{"formula": "In₂Al₂N₃Sb", "sg": "No. 156", "case": "at 0.5 GPa", "xc": "r²SCAN+D3(BJ)", "change in volume [%]": -0.661}
{"formula": "rhombohedral potassium niobate", "case": "at 6 GPa", "xc": "PBEsol", "change in volume [%]": -3.716}
{"formula": "Nb₄VC₅", "sg": "No. 166", "case": "at 6 GPa", "xc": "PBEsol", "change in volume [%]": -1.797}
{"formula": "Y2Se2Te", "sg": "I-4m2", "case": "at 6 GPa", "xc": "PBEsol", "change in volume [%]": -9.427}
{"formula": "dinickel germanide (Ni₂Ge)", "sg": "No. 194", "case": "at 1.5 GPa", "xc": "r2SCAN", "change in volume [%]": -0.748}
{"formula": "TaVSe₅", "sg": "No. 107", "case": "at 1 GPa", "xc": "PBEsol", "change in volume [%]": -2.166}
{"formula": "W2CSi", "sg": "R-3m", "case": "at 4.5 GPa", "xc": "r2SCAN", "change in volume [%]": -1.595}
{"formula": "ordered Zr₀.₇₅Ti₀.₂₅O₂", "sg": "No. 115", "case": "at 2.5 GPa", "xc": "PBEsol", "change in volume [%]": -1.312}
{"formula": "PbTi₂SiO₈", "sg": "No. 156", "case": "at 1 GPa", "xc": "PBEsol", "change in volume [%]": -1.051}
{"formula": "Ge3Si3N8", "sg": "P-6", "case": "at 10 GPa", "xc": "PBE", "change in volume [%]": -4.542}
{"formula": "RbAg4In6", "sg": "P-6m2", "case": "at 8 GPa", "xc": "r2SCAN", "change in volume [%]": -10.94}
{"formula": "Zr₃C₂", "sg": "No. 194", "case": "at 8 GPa", "xc": "PBEsol", "change in volume [%]": -5.298}